Computed values

crystal; system; method; remark; ruthenium 3d5/2 electron binding energy below the Fermi level after calibration against a single experimental peak [eV]; XPS chemical shift of Ru 3d5/2 from the substrate component [eV]
Ru(0001), with a quarter layer of O in hcp hollows (2×2); "surface Ru atom (bonded to H and 9 Ru, and to C of the adsorbate; 1.2 Å below the adsorbate-free surface's top heavy atom) beside intact adsorbed Pt(MeCp)Me3, coverage 0.99 per nm²"; RPBE ΔSCF on r2SCAN+rVV10 geometries; "its lab check passed, but had no case like this; partly dissociated, with a bond stretched by over 18%"; 279.67; -0.32